First-principles data

Task: estimate the harmonic transition-state theory on RPBE//rev-vdW-DF2 result for the reaction Ir(EtCp)(chd)* + O* → Ir(chd)* + cyclo[C(CH2CH3)(O)CHCHCHCH]* on Ir(211) (chd: 1,3-cyclohexadiene) (remark: an adsorbate's ring lies on the surface, and has nearly left its metal; a much lower path may exist; only an estimate, as no saddle converged).
Answer: log10 of the forward rate constant in s⁻¹ (200 °C, per site at unit coverages) -25.5, log10 of the forward rate constant in s⁻¹ (300 °C, per site at unit coverages) -18.8 and log10 of the forward rate constant in s⁻¹ (400 °C, per site at unit coverages) -14.1

Task: estimate the harmonic transition-state theory on r²SCAN+rVV10//rev-vdW-DF2 result for the reaction Rh(EtCp)(cod)* → Rh(cyclo[CCH2CH2CHCHCH2CH2CH])(EtCp)* + H* on Rh(211) precovered with 7.3 CO per nm² (1.78 nm² cell, cod: 1,5-cyclooctadiene) (remark: the same calculation in rev-vdW-DF2 missed its lab check on clean surfaces' barriers; the slab's lower magnetic state isn't used; may be too fast, as any rise to the separated fragments isn't counted).
Answer: log10 of the forward rate constant in s⁻¹ (200 °C) 9.6, log10 of the forward rate constant in s⁻¹ (300 °C) 10.3, log10 of the forward rate constant in s⁻¹ (400 °C) 10.8 and log10 of the reaction probability per collision from the gas (300 °C, if the layer doesn't block it) 0.0

Task: estimate the harmonic transition-state theory on r²SCAN+rVV10//rev-vdW-DF2 result for H<sub>2</sub>(ads) → 2 H(ads) on the Ru(10-15) surface with a preadsorbed PhEt coverage of 2.4 nm⁻² (1.69 nm² cell, PhEt: ethylbenzene) (remark: the same calculation in rev-vdW-DF2 missed its lab check on clean surfaces' barriers; an adsorbed state may be short-lived; it may split as it lands; getting through the layer probably has a higher barrier; no saddle, as the path falls straight to the products).
Answer: log10 of the forward rate constant in s⁻¹ (200 °C) 11.5, log10 of the forward rate constant in s⁻¹ (300 °C) 11.4 and log10 of the forward rate constant in s⁻¹ (400 °C) 11.3

Task: estimate the harmonic transition-state theory on RPBE//rev-vdW-DF2 result for the splitting of surface-bound AlI<sub>3</sub> into adsorbed AlI<sub>2</sub> and one iodine adatom on the aluminum-terminated (110) face of Al<sub>3</sub>Ti precovered with 15.0 fluorine atoms per square nanometer (A = 1.4 nm²) (remark: the surface itself rearranges; it may split as it lands; the layer has a lower arrangement that the search missed; the layer rearranges into a higher form than its reference, and a lower one may exist; may include a further rebuilding of the surface; only an estimate, as no saddle converged; may be too fast, as any rise to the separated fragments isn't counted).
Answer: log10 of the forward rate constant in s⁻¹ (200 °C) -7.9, log10 of the forward rate constant in s⁻¹ (300 °C) -4.4 and log10 of the forward rate constant in s⁻¹ (400 °C) -1.9

Q: What does harmonic transition-state theory on r²SCAN+rVV10//rev-vdW-DF2 give for the reaction Al(CH3CH(CH2)CH3)2* → Al(CH3CH(CH2)CH3)* + CH3CH(CH2)CH3* on Al/Cu-terminated θ-CuAl2(101) (remark: the same calculation in rev-vdW-DF2 missed its lab check on barriers)?
A: The log10 of the forward rate constant in s⁻¹ (200 °C) is 8.9, the log10 of the forward rate constant in s⁻¹ (300 °C) is 9.6, the log10 of the forward rate constant in s⁻¹ (400 °C) is 10.0 and the log10 of the backward rate constant in s⁻¹ (300 °C, per site at unit coverages) is 7.5.

Task: estimate the harmonic transition-state theory on optB88-vdW//rev-vdW-DF2 result for the decomposition of chemisorbed or physisorbed SiF<sub>2</sub>I to surface-bound SiFI and F on Si/Ti-terminated Ti<sub>5</sub>Si<sub>3</sub>(0001) (remark: the same calculation in rev-vdW-DF2 missed its lab check on barriers; the program warned about an electronic state; the barrier may be too low, as DFT didn't follow the whole path).
Answer: log10 of the forward rate constant in s⁻¹ (200 °C) 7.8, log10 of the forward rate constant in s⁻¹ (300 °C) 8.7, log10 of the forward rate constant in s⁻¹ (400 °C) 9.3 and log10 of the backward rate constant in s⁻¹ (300 °C, per site at unit coverages) -0.6

Task: estimate the harmonic transition-state theory on r²SCAN+rVV10//rev-vdW-DF2 result for the decomposition of CH<sub>3</sub>NH<sub>2</sub>* into CH<sub>2</sub>NH<sub>2</sub>* and H* over the Mo/Si-terminated (110) facet of MoSi<sub>2</sub> in its tetragonal phase (remark: the same calculation in rev-vdW-DF2 missed its lab check on barriers).
Answer: log10 of the forward rate constant in s⁻¹ (200 °C) -2.7, log10 of the forward rate constant in s⁻¹ (300 °C) -0.2, log10 of the forward rate constant in s⁻¹ (400 °C) 1.6, log10 of the backward rate constant in s⁻¹ (300 °C, per site at unit coverages) 4.2 and log10 of the reaction probability per collision from the gas (300 °C) -5.0

Task: estimate the harmonic transition-state theory on optB88-vdW//rev-vdW-DF2 result for the decomposition of surface-bound CH<sub>2</sub>CCH<sub>2</sub>O to surface-bound CH<sub>2</sub>CCH<sub>2</sub> and oxygen adatom on Co(0001) (remark: the same calculation in rev-vdW-DF2 missed its lab check on barriers).
Answer: log10 of the forward rate constant in s⁻¹ (200 °C) 8.8, log10 of the forward rate constant in s⁻¹ (300 °C) 9.5 and log10 of the forward rate constant in s⁻¹ (400 °C) 10.0

Task: estimate the harmonic transition-state theory on r²SCAN+rVV10//rev-vdW-DF2 result for the reaction CH3NCH2* → CH3NCH* + H* on Si-terminated Mo5Si3(110) (remark: the same calculation in rev-vdW-DF2 missed its lab check on barriers; the barrier may be too low, as DFT didn't follow the whole path).
Answer: log10 of the forward rate constant in s⁻¹ (200 °C) 2.4, log10 of the forward rate constant in s⁻¹ (300 °C) 4.5, log10 of the forward rate constant in s⁻¹ (400 °C) 6.0, log10 of the backward rate constant in s⁻¹ (300 °C, per site at unit coverages) 4.4 and log10 of the reaction probability per collision from the gas (300 °C) 0.0

Task: estimate the harmonic transition-state theory on RPBE//rev-vdW-DF2 result for AlH<sub>2</sub>(N(CH<sub>3</sub>)<sub>3</sub>)* → AlH(N(CH<sub>3</sub>)<sub>3</sub>)* + H* on Pt(111) (remark: a pose with a barely broken bond is lower; the path may rise further; only an estimate, as no saddle converged).
Answer: log10 of the forward rate constant in s⁻¹ (200 °C) 9.7, log10 of the forward rate constant in s⁻¹ (300 °C) 10.2, log10 of the forward rate constant in s⁻¹ (400 °C) 10.6 and log10 of the backward rate constant in s⁻¹ (300 °C, per site at unit coverages) -16.5

Q: What does harmonic transition-state theory on optB88-vdW//rev-vdW-DF2 give for the elementary step (CH3)2NNH2* → CH3N(CH2)NH2* + H* on EtCp-covered Mo(110) (2.3 EtCp nm⁻²) (1.75 nm² cell) (remark: the same calculation in rev-vdW-DF2 missed its lab check on clean surfaces' barriers; may be too fast, as any rise to the separated fragments isn't counted)?
A: The log10 of the forward rate constant in s⁻¹ (200 °C) is 3.3, the log10 of the forward rate constant in s⁻¹ (300 °C) is 4.8 and the log10 of the forward rate constant in s⁻¹ (400 °C) is 5.9.

Q: What does harmonic transition-state theory on RPBE//rev-vdW-DF2 give for the decomposition of chemisorbed or physisorbed CH<sub>3</sub>CCC to surface-bound CH<sub>2</sub>CCC and H on Co/Si-terminated CoSi<sub>2</sub>(110)?
A: The log10 of the forward rate constant in s⁻¹ (200 °C) is 5.4, the log10 of the forward rate constant in s⁻¹ (300 °C) is 6.7, the log10 of the forward rate constant in s⁻¹ (400 °C) is 7.6 and the log10 of the backward rate constant in s⁻¹ (300 °C, per site at unit coverages) is 10.6.

Q: What does harmonic transition-state theory on optB88-vdW//rev-vdW-DF2 give for dissociation of adsorbed CO into C* and O* on Si-terminated NbSi<sub>2</sub>(10-12) precovered with 13.7 Si atoms nm⁻² (A = 1.53 nm²) (remark: the same calculation in rev-vdW-DF2 missed its lab check on clean surfaces' barriers; the surface itself rearranges; the layer has a lower arrangement that the search missed)?
A: The log10 of the forward rate constant in s⁻¹ (200 °C) is 5.4, the log10 of the forward rate constant in s⁻¹ (300 °C) is 6.8 and the log10 of the forward rate constant in s⁻¹ (400 °C) is 7.8.

Task: estimate the harmonic transition-state theory on rev-vdW-DF2 result for the surface step CH<sub>2</sub>N(CH<sub>2</sub>)CH<sub>2</sub>* → CH<sub>2</sub>NCH<sub>2</sub>* + CH<sub>2</sub>* on aluminum/copper-terminated η2-CuAl(001), cell axes b < c < a (remark: this method missed its lab check on barriers; a much lower path may exist).
Answer: log10 of the forward rate constant in s⁻¹ (200 °C) -3.3, log10 of the forward rate constant in s⁻¹ (300 °C) -0.4, log10 of the forward rate constant in s⁻¹ (400 °C) 1.6 and log10 of the backward rate constant in s⁻¹ (300 °C, per site at unit coverages) -6.2

Task: estimate the harmonic transition-state theory on r²SCAN+rVV10//rev-vdW-DF2 result for the reaction tmeda* → CH3N(CH3)CH2CH2* + N(CH3)2* on Al-terminated Ni2Al3(10-11) (tmeda: tetramethylethylenediamine) (remark: the same calculation in rev-vdW-DF2 missed its lab check on barriers).
Answer: log10 of the forward rate constant in s⁻¹ (200 °C) 4.3, log10 of the forward rate constant in s⁻¹ (300 °C) 6.0, log10 of the forward rate constant in s⁻¹ (400 °C) 7.3, log10 of the backward rate constant in s⁻¹ (300 °C, per site at unit coverages) -13.5 and log10 of the reaction probability per collision from the gas (300 °C) 0.0

Q: What does harmonic transition-state theory on optB88-vdW//rev-vdW-DF2 give for the reaction IrCl(CO)3* → Ir(CO)3* + Cl* on Al/Ir-terminated IrAl(110) precovered with 3.9 C2H5 per nm² (1.02 nm² cell) (remark: the same calculation in rev-vdW-DF2 missed its lab check on clean surfaces' barriers; the saddle has no imaginary mode on a rigid slab; may be too fast, as any rise to the separated fragments isn't counted)?
A: The log10 of the forward rate constant in s⁻¹ (200 °C) is 9.5, the log10 of the forward rate constant in s⁻¹ (300 °C) is 10.0 and the log10 of the forward rate constant in s⁻¹ (400 °C) is 10.4.

Task: estimate the harmonic transition-state theory on optB88-vdW//rev-vdW-DF2 result for the dissociation of Al(CH<sub>3</sub>CH(CH<sub>2</sub>)CH<sub>3</sub>)2(acac)* into Al(CH<sub>3</sub>CH(CH<sub>2</sub>)CH<sub>3</sub>)(acac)* and CH<sub>3</sub>CH(CH<sub>2</sub>)CH<sub>3</sub>* on Al/Ru-terminated RuAl(110) (acac: acetylacetonate) (remark: the same calculation in rev-vdW-DF2 missed its lab check on barriers).
Answer: log10 of the forward rate constant in s⁻¹ (200 °C) 4.8, log10 of the forward rate constant in s⁻¹ (300 °C) 6.2, log10 of the forward rate constant in s⁻¹ (400 °C) 7.2, log10 of the backward rate constant in s⁻¹ (300 °C, per site at unit coverages) 1.9 and log10 of the reaction probability per collision from the gas (300 °C) 0.0

Q: What does harmonic transition-state theory on r²SCAN+rVV10//rev-vdW-DF2 give for the reaction Si3H8* → SiH3SiH2SiH2* + H* on Si-terminated C54-TiSi2(111) precovered with 3.9 (Cp) per nm² (1.82 nm² cell) (remark: the same calculation in rev-vdW-DF2 missed its lab check on clean surfaces' barriers; it may split as it lands; the layer has a lower arrangement that the search missed; the barrier may be too high, as the path starts above the reactants' lowest state; the barrier may be too low, as DFT didn't follow the whole path)?
A: The log10 of the forward rate constant in s⁻¹ (200 °C) is -6.9, the log10 of the forward rate constant in s⁻¹ (300 °C) is -3.7 and the log10 of the forward rate constant in s⁻¹ (400 °C) is -1.4.

Task: estimate the harmonic transition-state theory on optB88-vdW//rev-vdW-DF2 result for SiH<sub>2</sub>Cl<sub>2</sub>* → SiH<sub>2</sub>Cl* + Cl* on the Si-terminated NiSi<sub>2</sub>(111) surface with 5.2 CH<sub>2</sub>CHCH<sub>2</sub>/nm² preadsorbed (A = 1.15 nm²) (remark: the same calculation in rev-vdW-DF2 missed its lab check on clean surfaces' barriers; the surface itself rearranges; the layer has a lower arrangement that the search missed; the layer rearranges into a higher form than its reference, and a lower one may exist; the search may have missed a lower arrangement of the layer; the barrier may be too low, as DFT didn't follow the whole path).
Answer: log10 of the forward rate constant in s⁻¹ (200 °C) -4.6, log10 of the forward rate constant in s⁻¹ (300 °C) -1.5, log10 of the forward rate constant in s⁻¹ (400 °C) 0.7 and log10 of the backward rate constant in s⁻¹ (300 °C, per site at unit coverages) -2.9

Task: estimate the harmonic transition-state theory on r²SCAN+rVV10//rev-vdW-DF2 result for the reaction Ni(acac)2* → Ni(CH3C(O)CHC(CH2)O)(acac)* + H* on Ni/Si-terminated NiSi(111) precovered with 2.6 H per nm² (1.54 nm² cell, acac: acetylacetonate) (remark: the same calculation in rev-vdW-DF2 missed its lab check on clean surfaces' barriers; may be too fast, as any rise to the separated fragments isn't counted).
Answer: log10 of the forward rate constant in s⁻¹ (200 °C) -0.1, log10 of the forward rate constant in s⁻¹ (300 °C) 2.0, log10 of the forward rate constant in s⁻¹ (400 °C) 3.4 and log10 of the reaction probability per collision from the gas (300 °C, if the layer doesn't block it) 0.0

Q: What does harmonic transition-state theory on r²SCAN+rVV10//rev-vdW-DF2 give for the dissociation of HfI<sub>4</sub>* into HfI<sub>3</sub>* and I* on the Si-terminated HfSi(210) surface (lattice parameters b < c < a) (remark: the same calculation in rev-vdW-DF2 missed its lab check on barriers)?
A: The log10 of the forward rate constant in s⁻¹ (200 °C) is 10.3, the log10 of the forward rate constant in s⁻¹ (300 °C) is 10.7, the log10 of the forward rate constant in s⁻¹ (400 °C) is 10.9, the log10 of the backward rate constant in s⁻¹ (300 °C, per site at unit coverages) is 10.8 and the log10 of the reaction probability per collision from the gas (300 °C) is 0.0.

Q: What does harmonic transition-state theory on RPBE//rev-vdW-DF2 give for SiCl<sub>4</sub>* → SiCl<sub>3</sub>* + Cl* on tetragonal WSi<sub>2</sub>(112), Si-terminated, 4.0 N(CH<sub>3</sub>)<sub>2</sub> nm⁻² precoverage (A = 1.24 nm²) (remark: the barrier may be too low, as DFT didn't follow the whole path; may be too fast, as any rise to the separated fragments isn't counted; the reactant is unbound in this method, so this means little)?
A: The log10 of the forward rate constant in s⁻¹ (200 °C) is 2.9, the log10 of the forward rate constant in s⁻¹ (300 °C) is 4.7 and the log10 of the forward rate constant in s⁻¹ (400 °C) is 6.0.

Q: What does harmonic transition-state theory on RPBE//rev-vdW-DF2 give for splitting of chemisorbed AlCl<sub>2</sub> into adsorbed AlCl and a chlorine adatom on Al-terminated NiAl(100)?
A: The log10 of the forward rate constant in s⁻¹ (200 °C) is 11.6, the log10 of the forward rate constant in s⁻¹ (300 °C) is 11.8, the log10 of the forward rate constant in s⁻¹ (400 °C) is 12.0 and the log10 of the backward rate constant in s⁻¹ (300 °C, per site at unit coverages) is 6.0.